La2Ir4ZnGa3 in P-4m2, no. 115 | DFT-r2SCAN | partial DOS of La 5d states at EF per eV and La atom 0.43 | partial DOS of La 4f states at EF per eV and La atom 0.054 | partial DOS of Ir 5d states at EF per eV and Ir atom 0.34 | partial DOS of Zn 3d states at EF per eV and Zn atom 0.011 | partial DOS of Ga 4s states at EF per eV and Ga atom 0.058 | partial DOS of Ga 4p states at EF per eV and Ga atom 0.32
Tl2Cu2PuSe4 in C2/m, no. 12 | r2SCAN+rVV10 | partial DOS of Tl 6s states at EF per eV and Tl atom 0.006 | partial DOS of Tl 6p states at EF per eV and Tl atom 0.024 | partial DOS of Cu 3d states at EF per eV and Cu atom 0.14 | partial DOS of Pu 6d states at EF per eV and Pu atom 0.034 | partial DOS of Pu 5f states at EF per eV and Pu atom 2.25 | partial DOS of Se 4p states at EF per eV and Se atom 0.11
La3CuGaSe7 in P63 | r2SCAN+rVV10 | partial DOS of La 5d states at EF per eV and La atom 0.090 | partial DOS of La 4f states at EF per eV and La atom 0.076 | partial DOS of Cu 3d states at EF per eV and Cu atom 0.81 | partial DOS of Ga 4s states at EF per eV and Ga atom 0.009 | partial DOS of Ga 4p states at EF per eV and Ga atom 0.026 | partial DOS of Se 4p states at EF per eV and Se atom 0.60
Fe3Co in R-3m, no. 166 | DFT-r2SCAN | partial DOS of Fe 3d states at EF per eV and Fe atom 0.27 | partial DOS of Co 3d states at EF per eV and Co atom 0.19
La2Ga3Si in P-6m2 | DFT-r2SCAN | partial DOS of La 5d states at EF per eV and La atom 0.69 | partial DOS of La 4f states at EF per eV and La atom 0.063 | partial DOS of Ga 4s states at EF per eV and Ga atom 0.014 | partial DOS of Ga 4p states at EF per eV and Ga atom 0.14 | partial DOS of Si 3p states at EF per eV and Si atom 0.16
Sc4Pt3 in R-3, no. 148 | DFT-r2SCAN | partial DOS of Sc 3d states at EF per eV and Sc atom 0.71 | partial DOS of Pt 5d states at EF per eV and Pt atom 0.18
Sc2ZrPd4Ge4 in Immm, no. 71 | DFT-r2SCAN | partial DOS of Sc 3d states at EF per eV and Sc atom 0.75 | partial DOS of Zr 4d states at EF per eV and Zr atom 1.31 | partial DOS of Pd 4d states at EF per eV and Pd atom 0.40 | partial DOS of Ge 4s states at EF per eV and Ge atom 0.020 | partial DOS of Ge 4p states at EF per eV and Ge atom 0.44
Nb2NiZn3 in P63/mmc, no. 194 | DFT-r2SCAN | partial DOS of Nb 4d states at EF per eV and Nb atom 1.29 | partial DOS of Ni 3d states at EF per eV and Ni atom 0.74 | partial DOS of Zn 3d states at EF per eV and Zn atom 0.023
Sc6IrGa2 in Immm | DFT-r2SCAN | partial DOS of Sc 3d states at EF per eV and Sc atom 0.51 | partial DOS of Ir 5d states at EF per eV and Ir atom 0.094 | partial DOS of Ga 4s states at EF per eV and Ga atom 0.017 | partial DOS of Ga 4p states at EF per eV and Ga atom 0.41
Ti4BBi2 in I4/mcm, no. 140 | DFT-r2SCAN | partial DOS of Ti 3d states at EF per eV and Ti atom 0.90 | partial DOS of B 2p states at EF per eV and B atom 0.047 | partial DOS of Bi 6s states at EF per eV and Bi atom 0.009 | partial DOS of Bi 6p states at EF per eV and Bi atom 0.19
NiPt4Al in Cmmm, no. 65 | DFT-r2SCAN | partial DOS of Ni 3d states at EF per eV and Ni atom 0.80 | partial DOS of Pt 5d states at EF per eV and Pt atom 0.43 | partial DOS of Al 3p states at EF per eV and Al atom 0.12
CoNiGa2 in P4/mmm, no. 123 | DFT-r2SCAN | partial DOS of Co 3d states at EF per eV and Co atom 0.39 | partial DOS of Ni 3d states at EF per eV and Ni atom 0.26 | partial DOS of Ga 4s states at EF per eV and Ga atom 0.025 | partial DOS of Ga 4p states at EF per eV and Ga atom 0.15
Cu3Ag in C2/m, no. 12 | DFT-r2SCAN | partial DOS of Cu 3d states at EF per eV and Cu atom 0.094 | partial DOS of Ag 4d states at EF per eV and Ag atom 0.052
Sr3Ni2Zn9 in Immm, no. 71 | DFT-r2SCAN | partial DOS of Sr 4d states at EF per eV and Sr atom 0.70 | partial DOS of Ni 3d states at EF per eV and Ni atom 0.62 | partial DOS of Zn 3d states at EF per eV and Zn atom 0.008
Sc4Co2Pt in R-3m, no. 166 | DFT-r2SCAN | partial DOS of Sc 3d states at EF per eV and Sc atom 0.51 | partial DOS of Co 3d states at EF per eV and Co atom 0.29 | partial DOS of Pt 5d states at EF per eV and Pt atom 0.058
SrAgGa2Al in I-4m2, no. 119 | DFT-r2SCAN | partial DOS of Sr 4d states at EF per eV and Sr atom 0.32 | partial DOS of Ag 4d states at EF per eV and Ag atom 0.069 | partial DOS of Ga 4s states at EF per eV and Ga atom 0.028 | partial DOS of Ga 4p states at EF per eV and Ga atom 0.41 | partial DOS of Al 3p states at EF per eV and Al atom 0.21
Ba4Bi3InO12 in Im-3m, no. 229 | DFT-r2SCAN | partial DOS of Ba 5d states at EF per eV and Ba atom 0.001 | partial DOS of Bi 6s states at EF per eV and Bi atom 0.15 | partial DOS of Bi 6p states at EF per eV and Bi atom 0.032 | partial DOS of In 5s states at EF per eV and In atom 0.023 | partial DOS of In 5p states at EF per eV and In atom 0.027 | partial DOS of O 2p states at EF per eV and O atom 0.081
NaHoPd6O8 in Pm-3, no. 200 | DFT-r2SCAN | partial DOS of Ho 5d states at EF per eV and Ho atom 0.004 | partial DOS of Pd 4d states at EF per eV and Pd atom 0.28 | partial DOS of O 2p states at EF per eV and O atom 0.053
AgAu in I41/amd, no. 141 | DFT-r2SCAN | partial DOS of Ag 4d states at EF per eV and Ag atom 0.046 | partial DOS of Au 5d states at EF per eV and Au atom 0.067
Ti2WFe5B2 in P4/mbm, no. 127 | DFT-r2SCAN | partial DOS of Ti 3d states at EF per eV and Ti atom 0.11 | partial DOS of W 5d states at EF per eV and W atom 0.050 | partial DOS of Fe 3d states at EF per eV and Fe atom 0.081 | partial DOS of B 2p states at EF per eV and B atom 0.013
Sc2Rh3Pt3 in Pmmm, no. 47 | DFT-r2SCAN | partial DOS of Sc 3d states at EF per eV and Sc atom 0.40 | partial DOS of Rh 4d states at EF per eV and Rh atom 0.84 | partial DOS of Pt 5d states at EF per eV and Pt atom 0.44
Mn2FeSnN in P4/mmm, no. 123 | DFT-r2SCAN | partial DOS of Mn 3d states at EF per eV and Mn atom 0.37 | partial DOS of Fe 3d states at EF per eV and Fe atom 0.57 | partial DOS of Sn 5s states at EF per eV and Sn atom 0.013 | partial DOS of Sn 5p states at EF per eV and Sn atom 0.21 | partial DOS of N 2p states at EF per eV and N atom 0.077
Ag6ReBr12 in R-3, no. 148 | r2SCAN+rVV10 | partial DOS of Ag 4d states at EF per eV and Ag atom 0.31 | partial DOS of Re 5d states at EF per eV and Re atom 0.83 | partial DOS of Br 4p states at EF per eV and Br atom 0.36
iridium in P42/mnm, no. 136 | DFT-r2SCAN | partial DOS of Ir 5d states at EF per eV and Ir atom 1.16